MgY2Se4 in Fd-3m, Hf substituting for Y, 12.5% Hf by PBE -> a 11.61 Å, mean distance between the dopant and its 6 nearest neighbours 2.722 Å, change in cell volume per atom -1.841 %
E-phase TiNiSi, Al at the Si position, on 1 of 8 sublattice sites by PBEsol -> a 6.110 Å, cell parameter along the b axis 3.640 Å, c-axis lattice parameter 6.977 Å, mean distance between the dopant and its 9 nearest neighbours 2.513 Å, change in cell volume per atom 1.063 %
Cr3Si in Pm-3n, Nb substituting for Cr, 16.7% Nb by PBEsol -> a 4.581 Å, mean distance between the dopant and its 14 nearest neighbours 2.676 Å, change in cell volume per atom 8.003 %
In3GaS4 in P3m1 by PBE+D3(BJ) -> a 3.800 Å, c-axis lattice parameter 16.04 Å
In$_{3}$GaN$_{2}$As$_{2}$ in P$\bar{4}$m2, Sn at the As position (site 2 of 3), 25% Sn-doped by PBEsol -> a 3.765 Å, c-axis lattice parameter 23.13 Å, mean distance between the dopant and its 4 nearest neighbours 2.699 Å, change in cell volume per atom 3.095 %
In3Al2N2As3 in Cm by PBE -> a 20.30 Å, cell parameter along the b axis 3.812 Å, c-axis lattice parameter 5.466 Å, mass per unit volume 5.299 g/cm³, ⟨d$_{NN}$⟩ 2.207 Å, conventional unit-cell parameter β 105.3 degrees
Hf$_{2}$Se$_{3}$Te in P3m1, As at the Se position (site 3 of 3), on 1 of 12 sublattice sites by PBE+D3(BJ) -> a 3.740 Å, c-axis lattice parameter 12.33 Å, mean distance between the dopant and its 3 nearest neighbours 2.644 Å, change in cell volume per atom -1.395 %
lautite (CuAsS) in Pnma, Te substituting for S, 1 in 8 by r2SCAN -> a 11.46 Å, cell parameter along the b axis 3.819 Å, c-axis lattice parameter 5.459 Å, mean distance between the dopant and its 4 nearest neighbours 2.549 Å, change in cell volume per atom 3.258 %